Computed values

PbMg3SeTe3 (P3m1) / AK13 / hole conductivity effective mass (directional harmonic mean) 1.293 m0
Cs₂SrCdCl₆ (Fm3̄m) / HSE / average volume per atom 33.0 A^3/atom
AgRhS₂ (P3̄m1) / PET-OMAD-S (machine-learned potential) / single-crystal elastic constant C44 2.71 GPa / ν (Hill average) 0.444
NiSiP (F-43m) / SOGGA11 / ΔE_f -0.17 eV per atom
Cd₂HgZn₃Te₆ (P3m1) / GGA-PBEsol / average volume per atom 31.0 A^3/atom
Ti₂SiN (R3̄m) / DFT-LDA / average volume per atom 12.0 A^3/atom
SrMg₂PtSn (Fmm2) / N12 / D(E) averaged from about 0.4 eV below to about 0.4 eV above E_F 0.548 states/eV per atom
MoNiSn (P6₃/mmc) / r²SCAN / ΔE_f 0.12 eV per atom
BiCuO2 (P63/mmc) / LAK (remark: doubtful: it includes the strain energy of another functional's geometry) / ΔE_f -1.05 eV per atom
Mn₂Fe₂PdNi (P2/m) / r²SCAN / magnetic moment 2.39 μB/atom
Ni₆Ge₂Si (P6̄2m) / PET-OMat-S (machine-learned potential) / ΔE_f -0.39 eV per atom
CaGa₂As₂ (R3̄m) / PET-OMAD-S (machine-learned potential) (remark: without LO-TO splitting) / highest-frequency Γ mode without LO–TO splitting 271 cm-1